crystal, symmetry, case, method, remark, result
InTmGd, P6₃/mmc, -, GGA-PBEsol, -, mean atomic volume 27.4 A^3/atom
IrTaSi, F4̄3m, -, DD-r²SCANH, -, calculated lowest direct bandgap 2.054 eV
Al3AsSb2, Imm2, -, HSE, -, calculated band gap 1.68 eV
Ge₃SSeTe, Cm, -, GLLB-SC, doubtful, hole effective mass (harmonic mean over directions) 0.089 mₑ
A15 IrV₃, -, -, SevenNet-0 (machine-learned potential), -, lowest zone-center optical phonon frequency (negative if imaginary) 90.70 cm⁻¹
GeSn, P-6m2, on the lattice of SiSn, r²SCAN, -, average nearest-neighbour interatomic distance 2.517 Å; mean distance d_avg of the 4 nearest atoms from the Ge site 2.558 Å
AlAgSe₂O₈, C2/m, -, HSE, -, calculated lowest direct bandgap 3.944 eV
Tl2PdF3Br, Amm2, -, GGA-PBEsol, doubtful, mean electronic dielectric constant ε_∞ 4.254; long-wavelength index of refraction (isotropic average) 2.062